Calculated properties

## cubic TiNiZn2 (space group Fm-3m), (110) facet, no spin
DFT-r2SCAN results
work function: 4.48 eV

## rhombohedral Mn2Co4AlSn (space group R-3m), (11-26) facet
DFT-r2SCAN results
work function: 4.14 eV